Computed values

rhombohedral MgTi3O6 (R-3) / r2SCAN+U / ideal shear strength on the (001) plane along the a axis: 12.41 GPa / critical shear strain γc at peak stress: 18 %
triclinic FeTiO3 (P-1) / r2SCAN+U / ideal shear strength on the (001) plane along the a axis: 1.88 GPa / critical shear strain γc at peak stress: 4 %